Calculated properties

PBEsol predicts that a Mo-on-Ru substitution in AlCuRu [F4̄3m] (x_Mo = 6.25%) (remark: doubtful: the moment doesn't fit the electron count, so bands are partly filled on this k-mesh) has a cell spin magnetic moment of 0.889 μ_B and a max. atomic spin moment ms of 0.297 μ_B.
PBEsol gives the (100) surface of tetragonal CsAuBr3 perovskite [I4/mmm] (11.5 Å film) a surface energy σ of 0.14 J/m².
mBEEF predicts that a neutral Al vacancy (next to 8 Al and 4 Mo) in Mo2RuAl5 [P4/mmm] (32-atom cell) has a density of states within about 0.4 eV of the Fermi energy of 0.650 states/eV per atom.
HSEsol gives the Ni₃Rh (111) surface [Pm3̄m] (film thickness 4.1 Å) (remark: doubtful: it includes the strain energy of another functional's geometry) a surface energy σ of 1.86 J/m².